1. Sn3S5Se, bismuth substitutional on sulfur (Bi_S) (site 2 of 2) in a sheet, 1 in every 20 substituted: HSE total spin moment m_s of the cell 1 μ_B, maximum local spin moment 0.280 μ_B
2. rhombohedral ordered In1.5Ga0.5O3 (space group R-3), zinc substitutional on gallium (Zn_Ga) (site 2 of 2), 1 in every 4 substituted: r²SCAN+D3(BJ)-ATM total spin moment m_s of the cell 1 μ_B, maximum local spin moment 0.130 μ_B